Computed values

PBE predicts that Pb2Al2La (#164) has a lattice constant a of 4.965 Å and a lattice constant c of 6.794 Å.
PBEsol predicts that Ga4Pt (#68) has a lattice constant a of 5.473 Å, a lattice constant b of 11.55 Å, a lattice constant c of 5.545 Å, a density of 8.979 g/cm³, a mean distance to the nearest neighbour of 2.571 Å and a mean distance from Pt to its 8 nearest neighbours of 2.580 Å.
PBEsol predicts that silicon at the boron position (SiB) (next to 5 B and 1 C) in rhombohedral B4C (2.08% Si substitution) has a lattice constant a of 5.650 Å, a lattice constant c of 12.14 Å, a mean distance from the doped site to its 6 nearest neighbours of 1.952 Å and a change in volume per atom of 1.872 %.
r²SCAN gives phosphorus at the sulfur position (PS) (next to 4 Hf and 1 Zr) in ordered Hf0.5Zr0.5GeS (#99) (sublattice concentration 1/8) a lattice constant a of 3.622 Å, a lattice constant c of 8.028 Å, a mean distance from the doped site to its 5 nearest neighbours of 2.682 Å and a change in volume per atom of 0.138 %.
PBE gives SnSi5C6 (#157) a lattice constant a of 5.493 Å and a lattice constant c of 5.200 Å.
PBEsol gives indium at the tin position (InSn) (site 2 of 2) in Sn2Cu3Ag3 (#25) (25% In substitution) a lattice constant a of 4.479 Å, a lattice constant b of 5.765 Å, a lattice constant c of 4.972 Å, a mean distance from the doped site to its 12 nearest neighbours of 2.867 Å and a change in volume per atom of -0.494 %.
rev-vdW-DF2 predicts that Sb2SeTe2 (#8) has a lattice constant a of 20.03 Å, a lattice constant b of 4.231 Å, a lattice constant c of 7.323 Å and a β of the conventional cell of 97.29 °.
rev-vdW-DF2 gives lithium at the copper position (LiCu) in Sn3CuO4 (#99) (sublattice concentration 1/4) a lattice constant a of 3.837 Å, a lattice constant c of 9.014 Å, a mean distance from the doped site to its 4 nearest neighbours of 2.024 Å and a change in volume per atom of -0.497 %.
PBEsol gives ordered CdS0.5Se0.5 (#160) a lattice constant a of 4.201 Å and a lattice constant c of 20.62 Å.
LDA gives perovskite RhLaO3 a lattice constant a of 5.712 Å, a lattice constant b of 7.778 Å, a lattice constant c of 5.384 Å, a density of 8.048 g/cm³, a mean distance to the nearest neighbour of 2.088 Å and a shortest distance between two atoms of 2.018 Å. Experiment gives it a = 3.94 Å (perovskite, only a listed, on the paper's own axes) and a density of 7.866 g/cm³ (perovskite, from unit-cell volume).
PBEsol predicts that B substituting for C in TaWCN (Pmm2) (1 in 8) has a lattice constant a of 2.852 Å, a lattice constant b of 2.928 Å, a lattice constant c of 5.060 Å, a mean distance from the doped site to its 6 nearest neighbours of 2.224 Å and a change in volume per atom of 0.564 %.
PBEsol gives PdPtGe2 (#31) a lattice constant a of 3.652 Å, a lattice constant b of 5.715 Å and a lattice constant c of 6.135 Å.
r²SCAN gives PtCuTe2 (P4/mmm) a lattice constant a of 3.905 Å, a lattice constant c of 5.507 Å, a density of 10.16 g/cm³, a mean distance to the nearest neighbour of 2.753 Å and a mean distance from Te to its 6 nearest neighbours of 2.758 Å.
PBE predicts that ordered In0.5Al0.5Sb (#25) has a lattice constant a of 5.504 Å, a lattice constant b of 5.806 Å and a lattice constant c of 3.256 Å.
r²SCAN gives W substituting for Hf in Ti2HfCN2 (P3m1) (1 in 4) a lattice constant a of 3.086 Å, a lattice constant c of 7.520 Å, a mean distance from the doped site to its 6 nearest neighbours of 2.207 Å and a change in volume per atom of -1.379 %.
PBE+D3(BJ) predicts that ordered Hf0.25Zr0.75S2 (#164) has a lattice constant a of 7.257 Å, a lattice constant c of 5.731 Å, a density of 4.502 g/cm³, a mean distance to the nearest neighbour of 2.547 Å and a mean spacing of the layers of 5.731 Å.